Computed values

| compound | symmetry | method | remark | mean electron effective mass [m_e] |
|---|---|---|---|---|
| Cu$_{2}$ZnSnS$_{4}$ | #82 | r2SCAN meta-GGA | - | 0.12 |
| ordered GaAs$_{0.125}$P$_{0.375}$Sb$_{0.5}$ | #5 | DFT (PBEsol) | - | 0.04 |
| As$_{2}$SnTeSe$_{4}$ | #1 | DFT (PBEsol) | doubtful | 0.57 |
| ZnTa2O6 | P42/mnm | HSE06 hybrid DFT | doubtful | 2.35 |